At the r²SCAN on r²SCAN+rVV10 geometries level, the reaction S-S + CH3OH → S-OCH3 + H-S of one molecule with one S-S bond in amorphous GeS2 (at one 2.05 Å bond picked as typical, with the attacked S bonded to 1 S and 1 Ge, and the leaving S to 1 S and 1 Ge at an angle of 101° to the bond) (remark: the same calculation in r2SCAN+rVV10 missed its lab check on reaction energies; a learned potential made the glass) shows a reaction energy relative to the gas-phase molecule and the pristine glass (negative = exothermic) of 1.07 eV.
At the rev-vdW-DF2 level, the reaction of adsorbed Si2H6 with adsorbed I to give adsorbed SiH3SiH2 and adsorbed HI on Mo(110) pre-covered with 5.3 I atoms per nm² (cell cross-section 1.12 nm^2) (remark: not checked against measurements; an adsorbed state may be short-lived; only a state on top of the layer, and a chemisorbed one may have been missed; it may split as it lands; the layer rearranges into a higher form than its reference, and a lower one may exist; an adsorbate has partly split) shows a ΔrE for separately adsorbed species of -0.36 eV.
According to r²SCAN on r²SCAN+rVV10 geometries, the reaction As-Se + NH3 → As-NH2 + H-Se of one molecule with one As-Se bond in vitreous As2Se3 (mean from a sample of 3 typical bonds) (remark: the same calculation in r2SCAN+rVV10 missed its lab check on reaction energies; a learned potential made the glass; at some sites the attacked bond doesn't fully break) has a reaction energy relative to the gas-phase molecule and the pristine glass (negative = exothermic) of 1.42 eV.
According to rev-vdW-DF2, the reaction O2* → 2 O* on Ru(10-15) precovered with 2.2 tmm per nm² (1.35 nm² cell, tmm: trimethylenemethane) (remark: not checked against measurements; the layer rearranges into a lower form than its reference; an adsorbed state may be short-lived; it may split as it lands; the search may have missed a lower arrangement of the layer) has a ΔrE for separately adsorbed species of -3.58 eV.